Simulation summary

Formula & Space group & Functional & Remark & ΔH$_f$ [eV atom⁻¹] \\
\hline
MoMnFeGa & #216 & DFT-r2SCAN & - & 0.1 \\
TiNbMo$_6$ & #123 & DFT (LDA) & doubtful: it includes the strain energy of another functional's geometry & -0.1 \\
Mg$_3$HfCo$_8$ & #156 & DFT-PBEsol & - & -0.1 \\
Ir2Si3 & P-4c2 & N12 & doubtful: it includes the strain energy of another functional's geometry & -0.5 \\
Sc5Ag4Zn & P4/mmm & DFT-PBEsol & - & -0.3 \\
TiPt$_2$Al & #225 & RPA@PBEsol & doubtful: it includes the strain energy of another functional's geometry & -0.9 \\
VZrS$_4$ & #82 & BEEF-vdW & doubtful: it includes the strain energy of another functional's geometry & -1.0 \\
IrIn$_4$ & #229 & DFT-PBEsol & - & 0.0 \\
TiS$_3$ & #63 & r²SCAN+rVV10 & doubtful: it includes the strain energy of another functional's geometry & -1.2 \\
CaAl2ZrO6 & R32 & RPA@r²SCAN & - & -3.4 \\
Ti$_2$Au$_2$C & #166 & DFT-r2SCAN & - & -0.7 \\
Au$_6$CdBi & #25 & PET-OMat-S (machine-learned potential) & - & -0.1 \\